Crystal, System, Method, Result
gaseous Se(SH)2, name: bis(sulfanyl)selenium, ωB97M-V//ωB97X-D3(BJ), proportion of S 3p character in the extra electron's orbital in the optimised anion structure 48 %; proportion of Se 4p character in the extra electron's orbital in the optimised anion structure 46 %; RMS orbital radius of the additional electron in the relaxed negative ion 2.3 Å
gaseous WS3, name: tungsten trisulfide, ωB97M-V//ωB97X-D3(BJ), proportion of S 3p character in the extra electron's orbital in the optimised anion structure 100 %; RMS orbital radius of the additional electron in the relaxed negative ion 2.5 Å
gaseous SH(OEt), name: ethoxohydridosulfur, ωB97M-V//ωB97X-D3(BJ), proportion of S 3p character in the extra electron's orbital in the optimised anion structure 86 %; proportion of O 2p character in the extra electron's orbital in the optimised anion structure 9 %; RMS orbital radius of the additional electron in the relaxed negative ion 1.6 Å